* Mo3Co2Au3 (P2/m, monoclinic): r²SCAN cell volume per atom 15 Å³ per atom
* Mg5In2Ga4O8(PO4)4 (C2/m): r²SCAN cell volume per atom 11 Å³ per atom
* LaAg7Al6O14 (R-3): r²SCAN cell volume per atom 12 Å³ per atom
* SrAs2Te (Cmcm): r²SCAN+rVV10 cell volume per atom 30 Å³ per atom